Computed values

1. FeRh5Ga4 (space group P4/mmm): PET-OMat-S (machine-learned potential) mean atomic volume 14 Å³ per atom
2. Sr-Pt-Zn-Ga compound Sr$_{2}$PtZn$_{3}$Ga$_{4}$ (space group C222), zinc-site aluminum (5-fold site), 1-in-9 replacement: PBEsol substitution energy E$_{sub}$ 0.1 eV